a (105)-oriented Ni₅B₃ surface [I4/mcm] (no spin) was studied in DFT-r2SCAN, where its surface energy equals 2.38 J/m².
Within r²SCAN+U, a (111̄)-oriented NaCrP₂O₇ surface [C2] (remark: may be polar) is found to have a surface energy of 0.98 J/m².
Within DFT-r2SCAN, a (102)-oriented BeZnSi₂P₄ surface [I4̄2m] is found to have a surface energy of 1.04 J/m².
a (100)-oriented CoAl₆ surface [Cmcm] (no spin) was studied in DFT-PBEsol, where its surface energy equals 1.12 J/m².
Within DFT-r2SCAN, a (100)-oriented ThRhCd₂ surface [Cmcm] is found to have a surface energy of 1.20 J/m².
Within DFT-r2SCAN, the (100) surface of Ag2HgSiTe2Se2 [C2] (remark: may be polar) is found to have a surface energy of 0.55 J/m².
a (112̄3)-oriented Li₂Pr₂Cu₁₅ surface [R3̄m] was studied in DFT-r2SCAN, where its surface energy equals 1.34 J/m².
Within r²SCAN+rVV10, a (221̄)-oriented NaGeSbO₅ surface [C2/c] is found to have a surface energy of 1.73 J/m².
a (111)-oriented VMo₅B₄ surface [P4/m] was studied in DFT-r2SCAN, where its surface energy equals 3.25 J/m².
Within DFT-r2SCAN, a (102)-oriented MgHf₂N₃ surface [Pnma] is found to have a surface energy of 1.66 J/m².
Within DFT-r2SCAN, a (011)-oriented CdSnGeSbP surface [P1] (remark: perhaps lowered by a distortion) is found to have a surface energy of 0.48 J/m².
a (123̄0)-oriented hexagonal La(OH)₃ surface was studied in DFT-r2SCAN, where its surface energy equals 0.45 J/m².